Simulation summary

We ran LDA on CdI2-type Te2Ti and found that its density of states within about 0.2 eV of the Fermi level is 0.458 states/eV per atom and its mean Fermi velocity is 4.526 10⁵ m/s.
We ran PBEsol on L12 FeNi3(111) surface (6.0 Å slab) and found that its density of states within about 0.2 eV of the Fermi level is 0.915 states/eV per atom, its spin polarisation near the Fermi level is -64.45 % and its largest spin moment on one atom is 2.971 μB.
We ran PBE on Mo2Ti(010) surface (Fmmm, no. 69) (9.1 Å slab) and found that its density of states within about 0.2 eV of the Fermi level is 1.098 states/eV per atom.
We ran PBEsol on a film with its surfaces parallel to the (10-10) planes of AlGa (slab thickness ca. 8 Å, Miller indices {211} in the underlying cubic lattice, Sn substitution at the outermost Al positions) and found that its density of states within about 0.2 eV of the Fermi level is 0.391 states/eV per atom.
When the (110) surface of NiAl (P213) (9.8 Å film) is calculated with PBE, the density of states within about 0.2 eV of the Fermi level is 0.522 states/eV per atom.
We ran LDA on GeSiTi(001) surface (C2/c, no. 15) (8.7 Å slab) and found that its density of states within about 0.2 eV of the Fermi level is 0.742 states/eV per atom.
We ran PBE+U on CoLiO2(110) surface (P4/mmm, no. 123) (4.2 Å slab) and found that its density of states within about 0.2 eV of the Fermi level is 0.177 states/eV per atom, its spin polarisation near the Fermi level is -32.27 % and its largest spin moment on one atom is 3.013 μB.
We ran PBEsol on GeNiPdSi(001) surface (P2_1/m, no. 11) (12.0 Å slab) and found that its density of states within about 0.2 eV of the Fermi level is 0.390 states/eV per atom.
We ran PBE on AuPd(10-10) surface (R-3m, no. 166) (6.5 Å slab) and found that its density of states within about 0.2 eV of the Fermi level is 0.967 states/eV per atom.
We ran PBEsol on C2NbTi(10-10) surface (R-3m, no. 166) (4.5 Å slab) and found that its density of states within about 0.2 eV of the Fermi level is 0.691 states/eV per atom.
We ran r²SCAN on GeLaPt(110) surface (I4_1md, no. 109) (7.6 Å slab) and found that its density of states within about 0.2 eV of the Fermi level is 0.678 states/eV per atom.
When HgN2Sn (P3m1, no. 156) is calculated with LDA, the density of states within about 0.2 eV of the Fermi level is 0.253 states/eV per atom and the mean Fermi velocity is 1.753 10⁵ m/s.